HfCdGa2 (space group P4/mmm) by DFT-r2SCAN => formation energy -0.28 eV/atom
ordered Ge2.5Si1.5C3 (space group Cm), -2% isotropic strain within the (001) plane by DFT-r2SCAN => longest distance from Ge to its first shell of neighbours 2.046 Å, strain normal to the (001) plane 1.432 %
Co2Ag (space group I4/mmm) by EAM (force field) => elastic constant C44 78.10 GPa, Poisson's ratio (Hill average) 0.348, longitudinal speed of sound in a polycrystal 4.849 km/s, transverse speed of sound in a polycrystal 2.340 km/s, elastic Debye temperature 330.2 K
GaAl2P3 (space group Cc) by r2SCAN+D3(BJ) => calculated band gap 1.89 eV
La3Al15Zr5O37 (space group Cc), on the lattice of La3Al15Ti5O37 by DFT-PBEsol (remark: doubtful: the cell isn't fully relaxed; without LO-TO splitting) => highest zone-center phonon frequency 969 cm-1
IrNiCu3Al5 (space group P4mm) by DFT-r2SCAN => volume 12.8 Å³/atom
Ti2Co3Zn (space group P-3m1) by DFT-r2SCAN => density 7.645 g/cm³, mean distance to the nearest neighbour 2.458 Å, lattice constant a 4.102 Å, lattice constant c 10.08 Å, mean distance from the Ti site to its first shell of neighbours 2.652 Å
TaPtSe3Te (space group Cm) by SCAN+rVV10 => volume 23.6 Å³/atom
stannite-type Ag2ZnSnS4, under an applied pressure of 3 GPa by PET-OMAD-S (machine-learned potential) => volume 21.3 Å³/atom
Pb3YTe4 (space group Cmmm) by DFT-HSE06 => density of states within about 0.2 eV of the Fermi level 0.328 states/eV per atom
AuGaS2 (space group I-42d) by DFT-r2SCAN => lowest optical phonon at the zone centre (negative if imaginary) -46.21 cm⁻¹
MgZn5S6 (space group C222) by PBEsol+D3 => hole mass (harmonic mean over directions) 0.399 m_e
UPSe (space group P4/nmm) by DFT-HSE06 => formation energy -1.47 eV/atom
Mn3CoNi4 (space group P4/mmm), +3% biaxial strain in the (001) plane by MEAM (force field) => volume 11.8 Å³/atom
Zn2SnGeAs4 (space group Ama2) by PET-OMat-S (machine-learned potential) => shear modulus (Hill average) 29.09 GPa, Young's modulus (Hill average) 73.77 GPa, highest zone-centre vibration of the computed cell 253.7 cm⁻¹, energy relative to the I-4 order 25.02 meV/atom, Poisson's ratio (Hill average) 0.268, longitudinal speed of sound in a polycrystal 4.221 km/s
Mg6Co4ZnCdSi4 (space group Cm) by SevenNet-l3i5 (machine-learned potential) => bulk modulus 97 GPa